Simulation summary

| Formula | Symmetry | Method | Result |
|---|---|---|---|
| tetragonal Rh₈Ru | I4/mmm | r2SCAN meta-GGA | unscreened plasma energy of free electrons 6.69 eV; lowest plasmon 9.34 eV; plasmonic quality −ε1/ε2 at 633 nm 1.1; sunlight absorbed by an opaque piece 16 %; daylight through a 10 nm film 9 %; width of hyperbolic range 0.00 eV |
| tetragonal Ga₁₁Ti₅ | P4mm | r2SCAN meta-GGA | unscreened plasma energy of free electrons 3.42 eV; least unscreened plasma energy over polarisations 1.84 eV; lowest plasmon 15.35 eV; sunlight absorbed by an opaque piece 44 %; daylight through a 10 nm film 17 %; width of hyperbolic range 0.00 eV |
| cubic Fe₅Nb | F4̄3m | r2SCAN meta-GGA | unscreened plasma energy of free electrons 3.70 eV; lowest plasmon 9.69 eV; plasmonic quality −ε1/ε2 at 633 nm 0.06; sunlight absorbed by an opaque piece 40 %; daylight through a 10 nm film 18 %; mean interband ε2 from 800 to 2500 nm 42 |
| rhombohedral GaCuNi₂Sc₄ | R3̄m | r2SCAN meta-GGA | unscreened plasma energy of free electrons 4.16 eV; least unscreened plasma energy over polarisations 4.07 eV; lowest plasmon 13.60 eV; sunlight absorbed by an opaque piece 43 %; daylight through a 10 nm film 40 %; width of hyperbolic range 0.00 eV |
| MnPdAs | P-62m | r2SCAN meta-GGA | unscreened plasma energy of free electrons 3.42 eV; least unscreened plasma energy over polarisations 3.03 eV; lowest plasmon 16.30 eV; sunlight absorbed by an opaque piece 47 %; daylight through a 10 nm film 32 %; width of hyperbolic range 0.00 eV |
| SrPtP | P-6m2 | r2SCAN meta-GGA | unscreened plasma energy of free electrons 5.11 eV; least unscreened plasma energy over polarisations 1.52 eV; lowest plasmon 1.08 eV; interband onset 1.06 eV; width of clear window above plasmon 0.00 eV; plasmonic quality −ε1/ε2 at 633 nm 1.0 |
| Ta3Ru2Rh | P4/mmm | r2SCAN meta-GGA | unscreened plasma energy of free electrons 5.02 eV; least unscreened plasma energy over polarisations 3.06 eV; lowest plasmon 15.08 eV; sunlight absorbed by an opaque piece 39 %; daylight through a 10 nm film 16 %; width of hyperbolic range 0.04 eV |
| orthorhombic IrSc₃ | Cmcm | r2SCAN meta-GGA | unscreened plasma energy of free electrons 2.50 eV; least unscreened plasma energy over polarisations 1.62 eV; lowest plasmon 13.19 eV; plasmonic quality −ε1/ε2 at 633 nm 0.02; sunlight absorbed by an opaque piece 45 %; daylight through a 10 nm film 28 % |
| tetragonal SnPd₂BaAs | P4/nmm | r2SCAN meta-GGA | unscreened plasma energy of free electrons 4.57 eV; least unscreened plasma energy over polarisations 3.70 eV; lowest plasmon 12.30 eV; plasmonic quality −ε1/ε2 at 633 nm 0.67; sunlight absorbed by an opaque piece 41 %; daylight through a 10 nm film 54 % |
| orthorhombic In₅MgSc₂ | Pbam | r2SCAN meta-GGA | unscreened plasma energy of free electrons 4.68 eV; least unscreened plasma energy over polarisations 4.40 eV; lowest plasmon 12.35 eV; plasmonic quality −ε1/ε2 at 633 nm 0.46; sunlight absorbed by an opaque piece 36 %; daylight through a 10 nm film 17 % |
| BaPt2InSn | P21/m | r2SCAN meta-GGA | unscreened plasma energy of free electrons 3.84 eV; least unscreened plasma energy over polarisations 3.17 eV; lowest plasmon 11.44 eV; plasmonic quality −ε1/ε2 at 633 nm 0.46; sunlight absorbed by an opaque piece 39 %; daylight through a 10 nm film 34 % |
| tetragonal CuTmAs₂ | P4/nmm | r2SCAN meta-GGA | unscreened plasma energy of free electrons 5.41 eV; least unscreened plasma energy over polarisations 1.30 eV; lowest plasmon 17.46 eV; sunlight absorbed by an opaque piece 45 %; daylight through a 10 nm film 37 %; width of hyperbolic range 0.95 eV |
| tetragonal FeBaAsO | P4/nmm | r2SCAN meta-GGA | unscreened plasma energy of free electrons 1.80 eV; least unscreened plasma energy over polarisations 0.15 eV; lowest plasmon 10.95 eV; sunlight absorbed by an opaque piece 71 %; daylight through a 10 nm film 67 %; width of hyperbolic range 0.18 eV |
| SrAg3Ga3 | R-3m | r2SCAN meta-GGA | unscreened plasma energy of free electrons 4.05 eV; least unscreened plasma energy over polarisations 3.91 eV; lowest plasmon 10.79 eV; plasmonic quality −ε1/ε2 at 633 nm 0.61; sunlight absorbed by an opaque piece 30 %; daylight through a 10 nm film 20 % |
| orthorhombic Fe₂U₃Ge₇ | Cmmm | r2SCAN meta-GGA | unscreened plasma energy of free electrons 2.57 eV; least unscreened plasma energy over polarisations 1.58 eV; lowest plasmon 16.60 eV; sunlight absorbed by an opaque piece 46 %; daylight through a 10 nm film 25 %; width of hyperbolic range 0.00 eV |
| Cr2P | P-62m | r2SCAN meta-GGA | unscreened plasma energy of free electrons 2.99 eV; least unscreened plasma energy over polarisations 1.71 eV; lowest plasmon 20.92 eV; sunlight absorbed by an opaque piece 50 %; daylight through a 10 nm film 25 %; width of hyperbolic range 0.14 eV |
| tetragonal Al₃Rh₄Mn | I4/mmm | r2SCAN meta-GGA | unscreened plasma energy of free electrons 4.28 eV; least unscreened plasma energy over polarisations 3.94 eV; lowest plasmon 19.67 eV; sunlight absorbed by an opaque piece 47 %; daylight through a 10 nm film 27 %; width of hyperbolic range 0.00 eV |
| monoclinic Ni₂Mg₃Ca₂ | C2/m | r2SCAN meta-GGA | unscreened plasma energy of free electrons 4.42 eV; least unscreened plasma energy over polarisations 4.11 eV; lowest plasmon 10.35 eV; plasmonic quality −ε1/ε2 at 633 nm 0.58; sunlight absorbed by an opaque piece 32 %; daylight through a 10 nm film 31 % |
| C11b MoGe₂ | - | r2SCAN meta-GGA | unscreened plasma energy of free electrons 2.21 eV; least unscreened plasma energy over polarisations 2.02 eV; lowest plasmon 20.07 eV; interband onset 0.72 eV; sunlight absorbed by an opaque piece 47 %; daylight through a 10 nm film 12 % |
| CaLa2Cu2 | P4/mbm | r2SCAN meta-GGA | unscreened plasma energy of free electrons 2.94 eV; least unscreened plasma energy over polarisations 2.83 eV; lowest plasmon 10.78 eV; plasmonic quality −ε1/ε2 at 633 nm 0.72; sunlight absorbed by an opaque piece 38 %; daylight through a 10 nm film 40 % |
| tetragonal Pt₂AcSi₂ | P4/nmm | r2SCAN meta-GGA | unscreened plasma energy of free electrons 4.58 eV; least unscreened plasma energy over polarisations 2.16 eV; lowest plasmon 14.84 eV; plasmonic quality −ε1/ε2 at 633 nm 0.21; sunlight absorbed by an opaque piece 43 %; daylight through a 10 nm film 40 % |
| tetragonal AgNiCaGe | P4/nmm | r2SCAN meta-GGA | unscreened plasma energy of free electrons 4.85 eV; least unscreened plasma energy over polarisations 3.66 eV; lowest plasmon 12.13 eV; plasmonic quality −ε1/ε2 at 633 nm 0.61; sunlight absorbed by an opaque piece 37 %; daylight through a 10 nm film 42 % |
| tetragonal Pt₃PdCa₄ | P4/mmm | r2SCAN meta-GGA | unscreened plasma energy of free electrons 3.07 eV; least unscreened plasma energy over polarisations 2.78 eV; lowest plasmon 10.42 eV; plasmonic quality −ε1/ε2 at 633 nm 1.2; sunlight absorbed by an opaque piece 31 %; daylight through a 10 nm film 37 % |
| Cu5As2 | Ibam | r2SCAN meta-GGA | unscreened plasma energy of free electrons 4.80 eV; least unscreened plasma energy over polarisations 4.65 eV; lowest plasmon 17.37 eV; sunlight absorbed by an opaque piece 45 %; daylight through a 10 nm film 22 %; width of hyperbolic range 0.00 eV |